Simulation summary

r²SCAN gives V4HfO12 in R-3, rhombohedral a G-modulus of 25 GPa and a Young's modulus of 61 GPa.

r²SCAN gives TiAl2N4H2 in R-3m, rhombohedral a D_calc of 3.06 g/cm³ and an atomisation energy per atom of 5.16 eV/atom.

r²SCAN predicts that Mg2V2O7 in P21/c has a G-modulus of 36 GPa and a Young's modulus of 94 GPa.

r²SCAN gives Ag2Nb3Se6 in Pbcn a D_calc of 6.66 g/cm³, an energy relative to the most stable decomposition products of 29 meV atom⁻¹, an atomisation energy per atom of 4.45 eV/atom and a Fermi-level density of states of 0.34 per eV per atom.

DD-r2SCANH with spin-orbit coupling gives PbTiTeO6 in P312 a DD-r²SCANH direct–fundamental gap difference Eg,dir − Eg of 0.00 eV.

HSE06 predicts that Al2GaAgS5 in P21, monoclinic has a volume per atom of 22 A^3/atom.

r²SCAN predicts that Ga2Nd2SrO7 in Cmcm, orthorhombic has a D_calc of 6.95 g/cm³ and an energy relative to the most stable decomposition products of 10 meV atom⁻¹.

PET-MAD, by classical dynamics at 300 K gives 6H-gallium(III) arsenide (temperature: 1200) a linear expansion coefficient α at 300 K from uMLIP molecular dynamics of 8.0 ×10⁻⁶ K⁻¹.

r2SCAN, with faces that a learned potential relaxed and DFT didn't predicts that Ni2Lu2I in P63/mmc, hexagonal (face: (0 0 1)) has a nanoparticle formation energy ΔEf at a size of 5 nm, using slab models relaxed only with a machine-learned interatomic potential of -0.514 eV/atom.

HSE06 predicts that HfScAgSe4 in P4122, tetragonal has a theoretical E_gap of 1.3 eV.

r2SCAN+U predicts that the (1 3 0) face of titanium sesquioxide in Immm, orthorhombic (on: cation) (remark: with the H2O split) has an adsorption energy of H2O at a cation site of -1.09 eV and a H2O adsorption energy minus NH3 adsorption energy on a metal/metalloid cation of -0.04 eV.

r²SCAN predicts that W5B2S in I4/mcm, tetragonal has a D_calc of 16.22 g/cm³, an energy relative to the most stable decomposition products of 418 meV atom⁻¹, an atomisation energy per atom of 6.85 eV/atom and a Fermi-level density of states of 0.58 per eV per atom.

r²SCAN gives GaPtBa2O2 in P4/nmm, tetragonal a D_calc of 7.88 g/cm³, an energy relative to the most stable decomposition products of 21 meV atom⁻¹, an atomisation energy per atom of 5.10 eV/atom and a Fermi-level density of states of 0.13 per eV per atom.

r²SCAN predicts that Bi2Pd5Hf in I4/mmm, tetragonal has a G-modulus of 27 GPa and a Young's modulus of 69 GPa.

r2SCANh predicts that Zn4La6O13 in Cm, monoclinic has a magnetization M of 0.0 μB per atom.

r²SCAN gives Pd5Ni2 in I4/mmm, tetragonal a G-modulus of 64 GPa and a Young's modulus of 173 GPa.